Simulation summary

| Compound | Case | Method | Remark | Result |
|---|---|---|---|---|
| CHNH2 on (010)-oriented NiSi with a mixed Ni/Si terminating layer (crystal axes chosen so that b < a < c) | - | rev-vdW-DF2 | - | shortest C-Si distance (adsorbate C, surface Si) 1.96 angstrom; shortest N-Ni distance (adsorbate N, surface Ni) 2.04 angstrom; d_C–H of the adsorbed species 1.10 angstrom; d_C–N of the adsorbed species 1.50 angstrom; d_N–H of the adsorbed species 1.03 angstrom |
| surface-bound CH3CH2CHCH on PtSi (011) in the b < a < c axis setting, Si-terminated | - | rev-vdW-DF2 | - | shortest C-Si distance (adsorbate C, surface Si) 1.85 angstrom; longest carbon-carbon bond length in the adsorbate 1.54 angstrom |
| CHOH adsorbed on Si-terminated hexagonal MoSi2(10-11) | - | rev-vdW-DF2 | - | shortest C-Si distance (adsorbate C, surface Si) 1.95 angstrom; d_C–H of the adsorbed species 1.10 angstrom; d_C–O of the adsorbed species 1.39 angstrom; d_O–H of the adsorbed species 0.98 angstrom |
| CHCHCCCH adsorbed on Si-terminated IrSi(011) (axes b < a < c) | - | rev-vdW-DF2 | - | shortest C-Si distance (adsorbate C, surface Si) 1.84 angstrom; shortest C-Ir distance (adsorbate C, surface Ir) 2.07 angstrom; longest carbon-hydrogen bond length in the adsorbate 1.10 angstrom; longest carbon-carbon bond length in the adsorbate 1.43 angstrom |
| CF3 adsorbate on a clean CoSi2(111) substrate ending in a Si/Co/Si trilayer | adsorbed without dissociation, 0.91/nm² | vdW-DF2 | at best metastable, as a reacted form is lower in r2SCAN+rVV10 | shortest adsorbate–surface C–Si distance 1.99 angstrom |
| CH3NC(CH2)NCH3 on Si-terminated NiSi2(111) | - | rev-vdW-DF2 | - | shortest C-Si distance (adsorbate C, surface Si) 2.03 angstrom; shortest N-Si distance (adsorbate N, surface Si) 1.84 angstrom; C–C bond length in the adsorbate 1.46 angstrom; longest carbon-nitrogen bond length in the adsorbate 1.48 angstrom |
| CH3CH2CH2C/C49-TiSi2(021) (Si-terminated, a < c < b) | - | rev-vdW-DF2 | - | shortest C-Si distance (adsorbate C, surface Si) 1.85 angstrom; shortest C-Ti distance (adsorbate C, surface Ti) 2.41 angstrom; longest carbon-carbon bond length in the adsorbate 1.56 angstrom |
| CHCHCCCH adsorbed on Co/Si-terminated CoSi(100) | - | rev-vdW-DF2 | - | shortest C-Si distance (adsorbate C, surface Si) 1.87 angstrom; shortest C-Co distance (adsorbate C, surface Co) 1.88 angstrom; longest carbon-hydrogen bond length in the adsorbate 1.10 angstrom; longest carbon-carbon bond length in the adsorbate 1.45 angstrom |
| CNH2 adsorbed on Si-terminated ZrSi2(021) (axes c < a < b) | - | rev-vdW-DF2 | - | shortest C-Si distance (adsorbate C, surface Si) 1.84 angstrom; shortest C-Zr distance (adsorbate C, surface Zr) 2.27 angstrom; shortest N-Zr distance (adsorbate N, surface Zr) 2.48 angstrom; d_C–N of the adsorbed species 1.39 angstrom; d_N–H of the adsorbed species 1.02 angstrom |
| Rh(acac)3 adsorbed on Si-terminated MnP-type RhSi(011) (axes b < a < c) | acac: acetylacetonate | rev-vdW-DF2 | - | shortest C-Si distance (adsorbate C, surface Si) 2.05 angstrom; shortest C-Rh distance (adsorbate C, surface Rh) 2.23 angstrom; shortest O-Si distance (adsorbate O, surface Si) 1.76 angstrom; longest carbon-carbon bond length in the adsorbate 1.52 angstrom; longest rhodium-oxygen bond length in the adsorbate 2.05 angstrom; longest carbon-oxygen bond length in the adsorbate 1.46 angstrom |
| C2 on Si-terminated tetragonal WSi2(112) | - | rev-vdW-DF2 | - | shortest C-Si distance (adsorbate C, surface Si) 1.80 angstrom; shortest C-W distance (adsorbate C, surface W) 2.14 angstrom; C–C bond length in the adsorbate 1.39 angstrom |
| C2 adsorbed on CsCl-type RuSi(110) with Ru/Si termination | - | rev-vdW-DF2 | - | shortest C-Si distance (adsorbate C, surface Si) 1.84 angstrom; shortest C-Ru distance (adsorbate C, surface Ru) 2.22 angstrom; C–C bond length in the adsorbate 1.34 angstrom |
| CH3CH2CH adsorbed on Si-terminated Mo3Si(110) | - | rev-vdW-DF2 | - | shortest C-Si distance (adsorbate C, surface Si) 1.90 angstrom; shortest C-Mo distance (adsorbate C, surface Mo) 2.20 angstrom; longest carbon-hydrogen bond length in the adsorbate 1.11 angstrom; longest carbon-carbon bond length in the adsorbate 1.53 angstrom |
| CF adsorption on Si(100)-2×1 with a single Cl on each atom of every dimer | adsorbed without dissociation, 0.85/nm² | r2SCAN+rVV10 | the gap nearly closes, so it's sensitive to the cell and method; at best metastable, as a reacted form is lower in r2SCAN+rVV10 | shortest adsorbate–surface C–Si distance 2.00 angstrom; largest change in C-F bond length on adsorption 0.038 angstrom |
| HCHO on Si-terminated TaSi2(10-12) | - | rev-vdW-DF2 | the surface itself rearranges | shortest C-Si distance (adsorbate C, surface Si) 1.94 angstrom; shortest O-Ta distance (adsorbate O, surface Ta) 2.10 angstrom; d_C–H of the adsorbed species 1.10 angstrom; d_C–O of the adsorbed species 1.44 angstrom |